[DFT-HSE06] CsBaAlF6 [F-43m]: magnetic moment = 0.00 Bohr magnetons per atom
[DFT-r2SCAN] PbTi2F10 [P-1]: magnetic moment = 0.00 Bohr magnetons per atom
[r2SCAN+rVV10] NbS2Br2 [P-1]: magnetic moment = 0.00 Bohr magnetons per atom
[DFT-PBE] ErCu4Cd [F-43m] (remark: 4f moments left out): magnetic moment = 0.00 Bohr magnetons per atom
[r2SCAN+U] Co3V2O7(OH)2 [P-3m1] (remark: the magnetic order is undecided): magnetic moment = 0.56 Bohr magnetons per atom
[r2SCAN+rVV10] CuI2Cl [Cm]: magnetic moment = 0.00 Bohr magnetons per atom
[r2SCANh] LuBO3 (lutetium orthoborate) [Cmc21]: magnetic moment = 0.00 Bohr magnetons per atom
[r2SCAN+rVV10] Tl6SeI4 (thallium selenide iodide) [P4/mnc]: magnetic moment = 0.00 Bohr magnetons per atom